First-principles data

At the r2SCAN shifted to the HSE06 gap level, MoRbO2F3 (Imma) shows an onset of direct absorption at 1 per μm of 5.50 eV, a calculated onset above band gap of 0.35 eV, an onset of direct absorption at 10 per μm of 5.56 eV, a direct absorption at 589 nm of 0.00 per μm and an efficiency of an ideal solar cell 0.5 μm thick by direct absorption of 0.0 %.
According to r2SCAN shifted to the HSE06 gap + SOC, Ca3PbC4O12 (R32) has an onset of direct absorption at 1 per μm of 4.96 eV, a calculated onset above band gap of 0.02 eV, an onset of direct absorption at 10 per μm of 5.07 eV, a direct absorption at 589 nm of 0.00 per μm and an efficiency of an ideal solar cell 0.5 μm thick by direct absorption of 0.0 %.
According to r2SCAN+rVV10 shifted to the HSE06 gap, HgKCsCl4 (P2_1/m) has an onset of direct absorption at 1 per μm of 4.20 eV, a calculated onset above band gap of 0.04 eV, an onset of direct absorption at 10 per μm of 4.67 eV, a direct absorption at 589 nm of 0.00 per μm and an efficiency of an ideal solar cell 0.5 μm thick by direct absorption of 0.0 %.
At the r2SCAN+rVV10 shifted to the HSE06 gap level, LiK2PS4 (Fddd) shows an onset of direct absorption at 1 per μm of 3.99 eV, a calculated onset above band gap of 0.38 eV, an onset of direct absorption at 10 per μm of 4.92 eV, a direct absorption at 589 nm of 0.00 per μm and an efficiency of an ideal solar cell 0.5 μm thick by direct absorption of 0.1 %.
According to r2SCAN shifted to the HSE06 gap, RuNd2NaO6 (P2_1/c) (remark: 4f levels left out) has an onset of direct absorption at 1 per μm of 2.92 eV, a calculated onset above band gap of 0.16 eV, an onset of direct absorption at 10 per μm of 3.09 eV, a direct absorption at 589 nm of 0.00 per μm and an efficiency of an ideal solar cell 0.5 μm thick by direct absorption of 4.8 %.
According to r2SCAN shifted to the HSE06 gap, AgKF4 (I4/mcm) has an onset of direct absorption at 1 per μm of 4.29 eV, a calculated onset above band gap of 0.43 eV, an onset of direct absorption at 10 per μm of 5.26 eV, a direct absorption at 589 nm of 0.00 per μm and an efficiency of an ideal solar cell 0.5 μm thick by direct absorption of 0.0 %.
According to r2SCAN+rVV10 shifted to the HSE06 gap, MgTl3Rb3Br8 (R-3m) has an onset of direct absorption at 1 per μm of 4.41 eV, a calculated onset above band gap of 0.14 eV, an onset of direct absorption at 10 per μm of 4.91 eV, a direct absorption at 589 nm of 0.00 per μm and an efficiency of an ideal solar cell 0.5 μm thick by direct absorption of 0.0 %.
According to r2SCAN shifted to the HSE06 gap, glauberite (Na2CaS2O8) has an onset of direct absorption at 1 per μm of 8.63 eV, a calculated onset above band gap of 1.01 eV, an onset of direct absorption at 10 per μm of 9.19 eV, a direct absorption at 589 nm of 0.00 per μm and an efficiency of an ideal solar cell 0.5 μm thick by direct absorption of 0.0 %.
At the r2SCAN+rVV10 shifted to the HSE06 gap level, MgSbO2Cl (P2_1/m) shows an onset of direct absorption at 1 per μm of 4.77 eV, a calculated onset above band gap of 0.47 eV, an onset of direct absorption at 10 per μm of 5.04 eV, a direct absorption at 589 nm of 0.00 per μm and an efficiency of an ideal solar cell 0.5 μm thick by direct absorption of 0.0 %.
According to r2SCAN+rVV10 shifted to the HSE06 gap, AgLiK2Cl4 (Imma) has an onset of direct absorption at 1 per μm of 5.51 eV, a calculated onset above band gap of 0.86 eV, an onset of direct absorption at 10 per μm of 6.61 eV, a direct absorption at 589 nm of 0.00 per μm and an efficiency of an ideal solar cell 0.5 μm thick by direct absorption of 0.0 %.
At the r2SCAN+U shifted to the HSE06 gap level, ZrCoSbO6 (P4_2nm) shows an onset of direct absorption at 1 per μm of 3.02 eV, a calculated onset above band gap of 0.32 eV, an onset of direct absorption at 10 per μm of 3.37 eV, a direct absorption at 589 nm of 0.00 per μm and an efficiency of an ideal solar cell 0.5 μm thick by direct absorption of 4.3 %.
At the r2SCAN shifted to the HSE06 gap level, Tb(SO4)F·H2O (P2_1/c) (remark: 4f levels left out) shows an onset of direct absorption at 1 per μm of 8.18 eV, a calculated onset above band gap of 0.12 eV, an onset of direct absorption at 10 per μm of 8.48 eV, a direct absorption at 589 nm of 0.00 per μm and an efficiency of an ideal solar cell 0.5 μm thick by direct absorption of 0.0 %.
At the r2SCAN+rVV10 shifted to the HSE06 gap level, ZnBaCl4 (Pbcn) shows an onset of direct absorption at 1 per μm of 6.31 eV, a calculated onset above band gap of 0.06 eV, an onset of direct absorption at 10 per μm of 6.79 eV, a direct absorption at 589 nm of 0.00 per μm and an efficiency of an ideal solar cell 0.5 μm thick by direct absorption of 0.0 %.
According to r2SCAN+rVV10 shifted to the HSE06 gap, C8H7FO3 (C2) has an onset of direct absorption at 1 per μm of 4.53 eV, a calculated onset above band gap of 0.08 eV, an onset of direct absorption at 10 per μm of 5.13 eV, a direct absorption at 589 nm of 0.00 per μm and an efficiency of an ideal solar cell 0.5 μm thick by direct absorption of 0.0 %.
At the r2SCAN+rVV10 shifted to the HSE06 gap level, SbSCl9 (C2/m) shows an onset of direct absorption at 1 per μm of 3.44 eV, a calculated onset above band gap of 0.49 eV, an onset of direct absorption at 10 per μm of 3.97 eV, a direct absorption at 589 nm of 0.00 per μm and an efficiency of an ideal solar cell 0.5 μm thick by direct absorption of 1.7 %.
According to r2SCAN shifted to the HSE06 gap, Pb2CaRb3F9 (P-3m1) has an onset of direct absorption at 1 per μm of 5.31 eV, a calculated onset above band gap of 0.04 eV, an onset of direct absorption at 10 per μm of 5.56 eV, a direct absorption at 589 nm of 0.00 per μm and an efficiency of an ideal solar cell 0.5 μm thick by direct absorption of 0.0 %.
According to r2SCAN+U shifted to the HSE06 gap, TiLiNa2F6 (P2_1/c) has an onset of direct absorption at 1 per μm of 8.02 eV, a calculated onset above band gap of 4.68 eV, an onset of direct absorption at 10 per μm of 8.10 eV, a direct absorption at 589 nm of 0.00 per μm and an efficiency of an ideal solar cell 0.5 μm thick by direct absorption of 0.2 %.
At the r2SCAN shifted to the HSE06 gap level, InPO4 (Pnma) shows an onset of direct absorption at 1 per μm of 6.07 eV, a calculated onset above band gap of 1.20 eV, an onset of direct absorption at 10 per μm of 6.86 eV, a direct absorption at 589 nm of 0.00 per μm and an efficiency of an ideal solar cell 0.5 μm thick by direct absorption of 0.0 %.
According to r2SCAN+rVV10 shifted to the HSE06 gap, (N2)(AsF5) (P1) has an onset of direct absorption at 1 per μm of 8.25 eV, a calculated onset above band gap of 0.32 eV, an onset of direct absorption at 10 per μm of 8.54 eV, a direct absorption at 589 nm of 0.00 per μm and an efficiency of an ideal solar cell 0.5 μm thick by direct absorption of 0.0 %.
At the r2SCAN+rVV10 shifted to the HSE06 gap level, C10H8N6 (P21/c) shows an onset of direct absorption at 1 per μm of 4.18 eV, a calculated onset above band gap of 0.33 eV, an onset of direct absorption at 10 per μm of 4.21 eV, a direct absorption at 589 nm of 0.00 per μm and an efficiency of an ideal solar cell 0.5 μm thick by direct absorption of 0.0 %.
According to r2SCAN+rVV10 shifted to the HSE06 gap, SnZnBaS4 (Fdd2) has an onset of direct absorption at 1 per μm of 3.47 eV, a calculated onset above band gap of 0.05 eV, an onset of direct absorption at 10 per μm of 3.81 eV, a direct absorption at 589 nm of 0.00 per μm and an efficiency of an ideal solar cell 0.5 μm thick by direct absorption of 1.4 %.
At the r2SCAN shifted to the HSE06 gap level, ordered Zr0.5Ti0.5O2 (I4_1md) shows an onset of direct absorption at 1 per μm of 4.21 eV, a calculated onset above band gap of 0.30 eV, an onset of direct absorption at 10 per μm of 4.60 eV, a direct absorption at 589 nm of 0.00 per μm and an efficiency of an ideal solar cell 0.5 μm thick by direct absorption of 0.0 %.
According to r2SCAN shifted to the HSE06 gap, NpCuSrO5 (P-1) has an onset of direct absorption at 1 per μm of 2.91 eV, a calculated onset above band gap of 0.17 eV, an onset of direct absorption at 10 per μm of 4.23 eV, a direct absorption at 589 nm of 0.00 per μm and an efficiency of an ideal solar cell 0.5 μm thick by direct absorption of 5.0 %.
According to r2SCAN shifted to the HSE06 gap, AgTaO2F2 (P21/m) has an onset of direct absorption at 1 per μm of 4.71 eV, a calculated onset above band gap of 0.37 eV, an onset of direct absorption at 10 per μm of 5.59 eV, a direct absorption at 589 nm of 0.00 per μm and an efficiency of an ideal solar cell 0.5 μm thick by direct absorption of 0.0 %.
At the r2SCAN+U shifted to the HSE06 gap level, FeZn2SbO6 (R3) shows an onset of direct absorption at 1 per μm of 3.84 eV, a calculated onset above band gap of 0.21 eV, an onset of direct absorption at 10 per μm of 3.99 eV, a direct absorption at 589 nm of 0.00 per μm and an efficiency of an ideal solar cell 0.5 μm thick by direct absorption of 0.2 %.
According to r2SCAN shifted to the HSE06 gap + SOC, BiGeSbO6 (P312) has an onset of direct absorption at 1 per μm of 3.57 eV, a calculated onset above band gap of 0.34 eV, an onset of direct absorption at 10 per μm of 3.97 eV, a direct absorption at 589 nm of 0.00 per μm and an efficiency of an ideal solar cell 0.5 μm thick by direct absorption of 0.8 %.
According to r2SCAN shifted to the HSE06 gap, K2H5F7 (P2_1/c) has an onset of direct absorption at 1 per μm of 9.98 eV, a calculated onset above band gap of 0.36 eV, an onset of direct absorption at 10 per μm of 10.61 eV, a direct absorption at 589 nm of 0.00 per μm and an efficiency of an ideal solar cell 0.5 μm thick by direct absorption of 0.0 %.
According to r2SCAN shifted to the HSE06 gap, Ti2La2SiO9 (C2/m) has an onset of direct absorption at 1 per μm of 4.50 eV, a calculated onset above band gap of 0.24 eV, an onset of direct absorption at 10 per μm of 4.86 eV, a direct absorption at 589 nm of 0.00 per μm and an efficiency of an ideal solar cell 0.5 μm thick by direct absorption of 0.0 %.
According to r2SCAN shifted to the HSE06 gap, Nb4SrBaO12 (P4/mmm) has an onset of direct absorption at 1 per μm of 3.22 eV, a calculated onset above band gap of 0.46 eV, an onset of direct absorption at 10 per μm of 3.69 eV, a direct absorption at 589 nm of 0.00 per μm and an efficiency of an ideal solar cell 0.5 μm thick by direct absorption of 3.8 %.
At the r2SCAN+rVV10 shifted to the HSE06 gap level, ScCdAgBr6 (P-31c) shows an onset of direct absorption at 1 per μm of 3.68 eV, a calculated onset above band gap of 0.12 eV, an onset of direct absorption at 10 per μm of 3.92 eV, a direct absorption at 589 nm of 0.00 per μm and an efficiency of an ideal solar cell 0.5 μm thick by direct absorption of 0.6 %.
At the r2SCAN+rVV10 shifted to the HSE06 gap level, C13H12S2 (P2_12_12) shows an onset of direct absorption at 1 per μm of 4.43 eV, a calculated onset above band gap of 0.10 eV, an onset of direct absorption at 10 per μm of 4.53 eV, a direct absorption at 589 nm of 0.00 per μm and an efficiency of an ideal solar cell 0.5 μm thick by direct absorption of 0.0 %.
According to r2SCAN shifted to the HSE06 gap, NbScO4 (I4_1/a) has an onset of direct absorption at 1 per μm of 5.23 eV, a calculated onset above band gap of 0.28 eV, an onset of direct absorption at 10 per μm of 5.34 eV, a direct absorption at 589 nm of 0.00 per μm and an efficiency of an ideal solar cell 0.5 μm thick by direct absorption of 0.0 %.